Calculated properties

At the PBEsol level, Fe (Im-3m) (in tension along [110], other stresses relaxed) (remark: past the first instability in PBEsol) shows a d_min(Fe–Fe) at peak stress (neighbor pairs of the unstrained lattice) of 2.37 Å and a longest Fe–Fe bond length at peak stress (bonds as defined in the unstrained crystal) of 3.29 Å.